* diamond-cubic Ge (space group Fd-3m), C on Ge's site next to a vacancy of Ge, at the measured lattice, charge -2, spin 1, about Cs symmetry, nucleus: Ge with 3 Ge at 2.49 to 2.52 Å, 4.19 Å from the atom with the most spin, mean of 2 alike: PBEsol on HSE06 geometries (remark: the isotropic part lacks core polarization) isotropic component of the germanium-73 hyperfine tensor -66.6 MHz, ⁷³Ge anisotropic hf coupling A_aniso (A∥ = A_iso + 2A_aniso) -2.39 MHz